Calculated properties

* Sc6Pt5In (space group Cmmm): DFT-r2SCAN colour CIELAB (L*) 70, colour CIELAB (a*) 7, colour CIELAB (b*) 19, colour CIELAB (C*) 20
* Sc4Pd2Zn5 (space group P2/m): DFT-r2SCAN colour CIELAB (L*) 79, colour CIELAB (a*) 5, colour CIELAB (b*) 9, colour CIELAB (C*) 10
* LaAu2Sn3 (space group C2/m): DFT-r2SCAN colour CIELAB (L*) 82, colour CIELAB (a*) 1, colour CIELAB (b*) 2, colour CIELAB (C*) 2
* YV6Sn6 (space group P6/mmm): DFT-r2SCAN colour CIELAB (L*) 73, colour CIELAB (a*) 2, colour CIELAB (b*) 3, colour CIELAB (C*) 3
* Ba2Ga3Si2 (space group C2/m): DFT-r2SCAN colour CIELAB (L*) 76, colour CIELAB (a*) 0.00, colour CIELAB (b*) -4, colour CIELAB (C*) 4
* Hf2Ta3Ir (space group P63/mmc): DFT-r2SCAN colour CIELAB (L*) 82, colour CIELAB (a*) -1, colour CIELAB (b*) 7, colour CIELAB (C*) 7
* CuZn6Al2 (space group C2/m): DFT-r2SCAN colour CIELAB (L*) 90, colour CIELAB (a*) -2, colour CIELAB (b*) -1, colour CIELAB (C*) 2
* vanadium diselenide (space group C2/m): r2SCAN+rVV10 colour CIELAB (L*) 70, colour CIELAB (a*) 0.00, colour CIELAB (b*) 12, colour CIELAB (C*) 12
* Ca12Bi4N3Se (space group Im-3m): r2SCAN+rVV10 colour CIELAB (L*) 64, colour CIELAB (a*) -3, colour CIELAB (b*) -4, colour CIELAB (C*) 5
* Fe4Pt5Cu (space group P4/mmm): DFT-r2SCAN colour CIELAB (L*) 82, colour CIELAB (a*) -2, colour CIELAB (b*) 0.00, colour CIELAB (C*) 2
* Sc4GaGeN (space group Cmcm): DFT-r2SCAN colour CIELAB (L*) 72, colour CIELAB (a*) 3, colour CIELAB (b*) 2, colour CIELAB (C*) 4
* CaLaTe2 (space group R-3m): r2SCAN+rVV10 colour CIELAB (L*) 44, colour CIELAB (a*) 5, colour CIELAB (b*) -16, colour CIELAB (C*) 16
* Ca2Ni3Al9 (space group Cmcm): DFT-r2SCAN colour CIELAB (L*) 82, colour CIELAB (a*) -1, colour CIELAB (b*) 0.00, colour CIELAB (C*) 1
* Nb3SnH2 (space group Ama2): DFT-r2SCAN colour CIELAB (L*) 81, colour CIELAB (a*) -1, colour CIELAB (b*) 1, colour CIELAB (C*) 1
* Ba2ZnSn (space group Fm-3m): DFT-r2SCAN colour CIELAB (L*) 84, colour CIELAB (a*) -7, colour CIELAB (b*) -2, colour CIELAB (C*) 7
* YZrPSe (space group R3m): DFT-r2SCAN colour CIELAB (L*) 65, colour CIELAB (a*) 10, colour CIELAB (b*) 10, colour CIELAB (C*) 14
* Hf4Te5S (space group C2/m): r2SCAN+rVV10 colour CIELAB (L*) 77, colour CIELAB (a*) -2, colour CIELAB (b*) 12, colour CIELAB (C*) 12
* Sc11Ag4Al9 (space group Cmmm): DFT-r2SCAN colour CIELAB (L*) 81, colour CIELAB (a*) -2, colour CIELAB (b*) 3, colour CIELAB (C*) 3
* TaPt9Al2 (space group P4/mmm): DFT-r2SCAN colour CIELAB (L*) 82, colour CIELAB (a*) -2, colour CIELAB (b*) -1, colour CIELAB (C*) 2
* Y6AuSe5 (space group C2/m): DFT-r2SCAN colour CIELAB (L*) 70, colour CIELAB (a*) 2, colour CIELAB (b*) 20, colour CIELAB (C*) 20
* NiCu6 (space group R-3m): DFT-r2SCAN colour CIELAB (L*) 86, colour CIELAB (a*) 0.00, colour CIELAB (b*) 5, colour CIELAB (C*) 5
* Y2Ir2ZnAl (space group Ibam): DFT-r2SCAN colour CIELAB (L*) 79, colour CIELAB (a*) 4, colour CIELAB (b*) 1, colour CIELAB (C*) 4
* Sc2IrPt3Ge4 (space group P-4m2): DFT-r2SCAN colour CIELAB (L*) 77, colour CIELAB (a*) -2, colour CIELAB (b*) 5, colour CIELAB (C*) 5
* UCoGa5 (space group P4/mmm): DFT-r2SCAN colour CIELAB (L*) 79, colour CIELAB (a*) 1, colour CIELAB (b*) -2, colour CIELAB (C*) 2
* BaScPt2Zn (space group I-4m2): DFT-r2SCAN colour CIELAB (L*) 71, colour CIELAB (a*) 12, colour CIELAB (b*) 3, colour CIELAB (C*) 12
* palladium silicide (space group P-62m): DFT-r2SCAN colour CIELAB (L*) 77, colour CIELAB (a*) 0.00, colour CIELAB (b*) -5, colour CIELAB (C*) 5
* Nb4C2AsS (space group P-6m2): DFT-r2SCAN colour CIELAB (L*) 78, colour CIELAB (a*) 2, colour CIELAB (b*) 10, colour CIELAB (C*) 10
* Sr3Pd7Cu2 (space group R-3m): DFT-r2SCAN colour CIELAB (L*) 80, colour CIELAB (a*) -1, colour CIELAB (b*) 5, colour CIELAB (C*) 5
* Hf4Ir3Cu (space group I4/mmm): DFT-r2SCAN colour CIELAB (L*) 76, colour CIELAB (a*) -1, colour CIELAB (b*) 13, colour CIELAB (C*) 13
* Y2Zn2Al3 (space group Cmcm): DFT-r2SCAN colour CIELAB (L*) 81, colour CIELAB (a*) -1, colour CIELAB (b*) 4, colour CIELAB (C*) 4
* Sb3Te2Se2 (space group C2/m): r2SCAN+rVV10 colour CIELAB (L*) 83, colour CIELAB (a*) 1, colour CIELAB (b*) -1, colour CIELAB (C*) 2
* CaCu3P2 (space group C2/m): DFT-r2SCAN colour CIELAB (L*) 71, colour CIELAB (a*) -1, colour CIELAB (b*) 0.00, colour CIELAB (C*) 1